We ran DD-RSH-CAM with spin-orbit coupling on Ag4HgGe2S7 (Cc, no. 9) and found that its calculated bandgap energy is 2.04 eV. We ran r2SCAN on a neutral N vacancy in MgB16N16 (P3m1) and found that its vacancy-induced change in total magnetic moment is 0.00 μB. We ran r2SCAN on YMnBi2 (P6_3/mmc, no. 194) and found that its maximum local magnetic moment is 4.17 μB, its μ_0M is 0.41 T, its absolute DOS spin polarization at E_F is 42 % and its magnetic energy difference ΔE = E_other − E_FM (lowest-energy other order) is 5 meV per magnetic atom. When BaSr3O4 (Pm-3m) is calculated with r2SCAN+rVV10, the formation energy is -2.95 eV/atom. We ran r2SCAN on Sc2Hf5NbN8 (P6_3/mmc, no. 194) and found that its shear modulus μ is 185 GPa and its Young's modulus of elasticity is 451 GPa. When the (130) facet of ScTi5N4 (Pmmm, no. 47) is calculated with r2SCAN, the work function is 3.15 eV. When CaPt4B (P6/mmm, no. 191) is calculated with r2SCAN, the mass per unit volume is 14.20 g cm⁻³, the formation energy ΔE_cp relative to the most competing phases is 22 meV atom⁻¹, the cohesive energy per atom is 5.88 eV/atom and the electronic density of states at the Fermi level N(E_F) is 0.44 per eV per atom. We ran G0W0 with the Wannier-Mott model (from r2SCAN) on GaP6N11 (Cm, no. 8) (remark: with the binding by the Wannier-Mott model) and found that its calculated E_g^opt (G0W0+BSE) is 3.48 eV and its lowest G₀W₀-BSE excitation energy at Q = 0 is 3.50 eV. We ran r2SCAN on Hf2N2Te (Immm, no. 71) and found that its mass per unit volume is 8.90 g cm⁻³ and its cohesive energy per atom is 6.56 eV/atom. When Pd6HgAl (Fm-3m, no. 225) is calculated with r2SCAN, the shear modulus μ is 34 GPa and the Young's modulus of elasticity is 96 GPa. When Al9O(TeO6)4(OH) (Cm) is calculated with r2SCAN, the V/N is 9.2 A^3/atom. When the (001) facet of Ba2NbO4 (I4/mmm, no. 139) is calculated with r2SCAN (remark: on (001), next to Ba and O), the ΔE‡_diss from H2(g) (r²SCAN) is 0.25 eV, the r2SCAN transition-state energy for H2 dissociation is 0.25 eV and the final-state energy for H2 dissociation onto adjacent sites (r2SCAN) is 0.20 eV. We ran r2SCAN on Sc7Hf12ZrMo4N24 (C2, no. 5) and found that its calculated bandgap energy is 0.00 eV. We ran r2SCAN on ZrPd5Si (P4/mmm, no. 123) and found that its mass per unit volume is 9.86 g cm⁻³, its cohesive energy per atom is 5.20 eV/atom and its electronic density of states at the Fermi level N(E_F) is 0.247 per eV per atom. We ran r2SCAN+rVV10 on BiInS3 (Pm) and found that its formation energy is -0.57 eV/atom. When SrCaNi3 (P-3m1, no. 164) is calculated with r2SCAN+rVV10, the V/N is 23.2 A^3/atom. When La2PbBi (Cmcm, no. 63) is calculated with r2SCAN, the magnetic moment is 0.00 μB per atom. When the (11-20) facet of HfTa2Co2CuInSnGe (P3m1, no. 156) (spin-unpolarized) is calculated with r2SCAN, the work function is 4.30 eV. We ran r2SCAN+rVV10 on La5RhTe4 (C2/m) (remark: the magnetic order is undecided) and found that its maximum local magnetic moment is 0.03 μB, its μ_0M is 0.01 T and its absolute DOS spin polarization at E_F is 0.00 %. We ran r2SCAN+rVV10 on Sc2O3 (C2/m, no. 12) and found that its formation energy is -3.84 eV/atom. Experimentally, Sc2O3 (Ia-3) has a formation enthalpy of -455.4 kcal/mol (298 K). We ran BEEF-vdW against the same mixture relaxed again on BaTaO3 (Pm-3m, no. 221) (compare: mixture) and found that its formation energy from competing phases (BEEF-vdW) is 60 meV atom⁻¹. We ran r2SCAN+rVV10 on MnTe2 (P-3m1, no. 164) and found that its formation energy is -0.41 eV/atom. In experiments on MnTe2 (cubic, Pa-3), the formation enthalpy is -123.4 kJ/mol (298 K). We ran r2SCAN+rVV10 on Cs2Mg2(NH2)Br5 (Amm2, no. 38) and found that its formation energy is -1.54 eV/atom. We ran r2SCAN on Sr4SiSe2 (I-42d) and found that its V/N is 31.0 A^3/atom.